Calculated properties

Within transition-state theory on r2SCAN+rVV10, the reaction O-H* + MoCl5 → O-MoCl4* + HCl at a full inhibitor layer of CF3COOH (bound by CF3COOH + OH* → C2O2F3* + H2O; 3.4 per nm²), less one molecule per cell, on amorphous SiO2 with 4.1 OH per nm² (1.45 nm² cell, gas at 10 Pa) (remark: not checked against measurements; one patch of a glass that a learned potential made; the slab has a lower form; with estimated vibrations) is found to have an Arrhenius Ea of the reaction from the adsorbed state at 400 °C of 0.94 eV, a lg(A/s⁻¹) for the forward reaction of the adsorbed reactant, T = 400 °C of 11.8, a log10 of the first-order rate constant for reaction of the adsorbed species, in s⁻¹, at 400 °C of 4.8, a log10 kr (reverse reaction, kr in s⁻¹) at 400 °C of 8.8 and a log10 of the reactive sticking coefficient at 400 °C of -7.3. The reaction N-H* + HfCl4 → N-HfCl3* + HCl at a full inhibitor layer of dichlorodimethylsilane (bound by SiMe2Cl2 + H* → SiC2H6Cl* + HCl; 2.6 per nm²) on a-Si₃N₄ surface bearing 4.3 NH₂ groups and 4.3 NH groups per nm² (supercell area 1.16 nm², p_gas = 10 Pa) was studied in transition-state theory on HSE06-D3(BJ)//r2SCAN+rVV10 (remark: not checked against measurements; its edge-sharing tetrahedra may be unusually reactive; one patch of a glass that a learned potential made; the slab has a lower form; with estimated vibrations), where its Arrhenius Ea of the reaction from the adsorbed state at 250 °C equals 1.20 eV, its log10 of the first-order rate constant for reaction of the adsorbed species, in s⁻¹, at 250 °C equals 1.6, its log10 kr (reverse reaction, kr in s⁻¹) at 250 °C equals 3.5, its log10[k_des(product) (s⁻¹)] at 250 °C equals 12.8 and its log10 of the reactive sticking coefficient at 250 °C equals -10.6. Within transition-state theory on HSE06-D3(BJ)//r2SCAN+rVV10, the reaction O-H* + MoO2Cl2 → O-MoO2Cl* + HCl at a full inhibitor layer of (dimethylamino)trimethylsilane (bound by SiMe3(NMe2) + H* → SiC3H9* + C2H7N; 2.5 per nm²), less one molecule per cell, on NH₂/OH/NH-terminated amorphous Si₂N₂O (1.7, 3.4 and 3.4 groups/nm², respectively) (supercell area 1.18 nm², p_gas = 10 Pa) (remark: not checked against measurements; its edge-sharing tetrahedra may be unusually reactive; one patch of a glass that a learned potential made; the slab has a lower form; with estimated vibrations) is found to have an Arrhenius Ea of the reaction from the adsorbed state at 400 °C of 0.53 eV, a log10 of the first-order rate constant for reaction of the adsorbed species, in s⁻¹, at 400 °C of 9.3 and a log10 of the reactive sticking coefficient at 400 °C of -0.5. Within transition-state theory on r2SCAN+rVV10, the reaction MoCl5 → MoCl4* + Cl* at a full inhibitor layer of trichloro(propyl)silane (bound by Si(nPr)Cl3 → SiC3H7Cl2* + Cl*; 1.7 per nm²), less one molecule per cell, on bare TiN(100) (1.78 nm² cell, gas at 10 Pa) (remark: not checked against measurements; an unconfirmed saddle; its electronic state is in doubt; with estimated vibrations) is found to have an Arrhenius Ea of the reaction from the adsorbed state at 400 °C of 1.04 eV, a lg(A/s⁻¹) for the forward reaction of the adsorbed reactant, T = 400 °C of 13.2, a log10 of the first-order rate constant for reaction of the adsorbed species, in s⁻¹, at 400 °C of 5.4, a log10 kr (reverse reaction, kr in s⁻¹) at 400 °C of 5.8 and a log10(forward TOF / s⁻¹) at 400 °C, without the back reaction of 4.1. The reaction Ru(tmm)(CO)3 → Ru(tmm)(CO)2* + CO* (Ru(tmm)(CO)3 = tricarbonyl(trimethylenemethane)ruthenium) at a full inhibitor layer of ethanethiol (bound by EtSH → C2H5S* + ½ H2; 6.3 per nm²), less one molecule per cell, on bare ruthenium(0001) (supercell area 1.57 nm², p_gas = 10 Pa) was studied in transition-state theory on optB88-vdW//r2SCAN+rVV10 (remark: not checked against measurements; from a constrained structure, not a true saddle; the inhibitors move aside, over an unknown barrier; the top may be a constrained point on the way into the layer; with estimated vibrations), where its Arrhenius Ea of the reaction from the adsorbed state at 250 °C equals 2.02 eV, its log10 of the first-order rate constant for reaction of the adsorbed species, in s⁻¹, at 250 °C equals -6.6 and its log10(forward TOF / s⁻¹) at 250 °C, without the back reaction equals -15.9. Within transition-state theory on rev-vdW-DF2//r2SCAN+rVV10, the reaction [C4H10O3P]H* + Hf(NEtMe)4 → [C4H10O3P]Hf(NEtMe)3* + HNEtMe (Hf(NEtMe)4 = tetrakis(ethylmethylamido)hafnium) at a full inhibitor layer of butylphosphonic acid (bound by BuPO3H2 → PC4H10O3* + ½ H2; 5.4 per nm²), less one molecule per cell, on bare tungsten(110) (supercell area 1.48 nm², p_gas = 10 Pa) (remark: not checked against measurements; a higher saddle may lie on the way; an unconfirmed saddle; the reference layer relaxed to a lower form; with estimated vibrations) is found to have an Arrhenius Ea of the reaction from the adsorbed state at 250 °C of 0.87 eV, a log10 of the first-order rate constant for reaction of the adsorbed species, in s⁻¹, at 250 °C of 1.0 and a log10 of the reactive sticking coefficient at 250 °C of -14.8. Within transition-state theory on optB88-vdW//r2SCAN+rVV10, the reaction MoO2Cl2 → MoO2Cl* + Cl* at a full inhibitor layer of ethanol (bound by EtOH → C2H5O* + ½ H2; 5.9 per nm²), less one molecule per cell, on bare molybdenum(110) (supercell area 1.54 nm², p_gas = 10 Pa) (remark: not checked against measurements; an unconfirmed saddle; the reference layer relaxed to a lower form; with estimated vibrations) is found to have an Arrhenius Ea of the reaction from the adsorbed state at 400 °C of 0.07 eV, a log10 of the first-order rate constant for reaction of the adsorbed species, in s⁻¹, at 400 °C of 12.7, a log10 kr (reverse reaction, kr in s⁻¹) at 400 °C of 12.4 and a log10(forward TOF / s⁻¹) at 400 °C, without the back reaction of 4.2. The reaction [C6H5S]* + Hf(NMe2)4 → NMe2* + [C6H5S]Hf(NMe2)3 (Hf(NMe2)4 = tetrakis(dimethylamido)hafnium) at a full inhibitor layer of benzenethiol (bound by PhSH + OH* → C6H5S* + H2O; 4.2 per nm²), less one molecule per cell, on amorphous HfO₂ with 6.7×10¹⁴ OH/cm² (supercell area 1.19 nm², p_gas = 10 Pa) was studied in transition-state theory on HSE06-D3(BJ)//r2SCAN+rVV10 (remark: not checked against measurements; from a constrained structure, not a true saddle; one patch of a glass that a learned potential made; the true top may be higher; with estimated vibrations), where its Arrhenius Ea of the reaction from the adsorbed state at 250 °C equals 0.29 eV, its log10 of the first-order rate constant for reaction of the adsorbed species, in s⁻¹, at 250 °C equals 6.4, its log10 kr (reverse reaction, kr in s⁻¹) at 250 °C equals 12.1 and its log10 of the reactive sticking coefficient at 250 °C equals -4.5. Within transition-state theory on rev-vdW-DF2//r2SCAN+rVV10, the reaction HfCl4 → HfCl3* + Cl* at a full inhibitor layer of ethanol (bound by EtOH → C2H5O* + ½ H2; 5.4 per nm²) on bare cobalt(0001) (supercell area 1.47 nm², p_gas = 10 Pa) (remark: not checked against measurements; from a constrained structure, not a true saddle; the inhibitors move aside, over an unknown barrier; the top may be a constrained point on the way into the layer; with estimated vibrations) is found to have an Arrhenius Ea of the reaction from the adsorbed state at 250 °C of 0.60 eV, a log10 of the first-order rate constant for reaction of the adsorbed species, in s⁻¹, at 250 °C of 6.3, a log10 kr (reverse reaction, kr in s⁻¹) at 250 °C of 4.6 and a log10(forward TOF / s⁻¹) at 250 °C, without the back reaction of -4.0. Within transition-state theory on optB88-vdW//r2SCAN+rVV10, the reaction [CH3S]* + Mo(CO)6 → [CH3S]Mo(CO)5* + CO at a full inhibitor layer of methanethiol (bound by MeSH + OH* → CH3S* + H2O; 4.5 per nm²), less one molecule per cell, on amorphous Al2O3 with 7.2 OH per nm² (1.11 nm² cell, gas at 10 Pa) (remark: not checked against measurements; an unconfirmed saddle; one patch of a glass that a learned potential made; the slab has a lower form; with estimated vibrations) is found to have an Arrhenius Ea of the reaction from the adsorbed state at 250 °C of 1.04 eV, a log10 of the first-order rate constant for reaction of the adsorbed species, in s⁻¹, at 250 °C of 2.2, a log10 kr (reverse reaction, kr in s⁻¹) at 250 °C of 6.9 and a log10 of the reactive sticking coefficient at 250 °C of -7.2. Within transition-state theory on r2SCAN+rVV10, the reaction HfCl4 → HfCl3* + Cl* at a full inhibitor layer of butanethiol (bound by BuSH → C4H9S* + ½ H2; 6.1 per nm²) on bare copper(111) (supercell area 1.48 nm², p_gas = 10 Pa) (remark: not checked against measurements; a higher saddle may lie on the way; an inhibitor lifts off the surface, over an unknown barrier; includes a rearrangement of the surface; the inhibitors move aside, over an unknown barrier; with estimated vibrations) is found to have an Arrhenius Ea of the reaction from the adsorbed state at 250 °C of 2.14 eV, a lg(A/s⁻¹) for the forward reaction of the adsorbed reactant, T = 250 °C of 12.7, a log10 of the first-order rate constant for reaction of the adsorbed species, in s⁻¹, at 250 °C of -7.9 and a log10 of the reactive sticking coefficient at 250 °C of -22.6. Within transition-state theory on ωB97M-V//r2SCAN+rVV10, the reaction O-[C4H12NSi]* + Hf(NMe2)4 → O-Hf(NMe2)3* + [C4H12NSi]NMe2* (Hf(NMe2)4 = tetrakis(dimethylamido)hafnium) at a full inhibitor layer of bis(dimethylamino)dimethylsilane (bound by SiMe2(NMe2)2 + H* → SiC4H12N* + C2H7N; 2.3 per nm²) on hydroxylated m-ZrO₂(1̄11) with 4.5 bridging OH/nm² (supercell area 1.33 nm², p_gas = 10 Pa) (remark: not checked against measurements; from a constrained structure, not a true saddle; the reference layer relaxed to a lower form; with estimated vibrations) is found to have an Arrhenius Ea of the reaction from the adsorbed state at 250 °C of 3.65 eV, a log10 of the first-order rate constant for reaction of the adsorbed species, in s⁻¹, at 250 °C of -28.1 and a log10 of the reactive sticking coefficient at 250 °C of -41.9.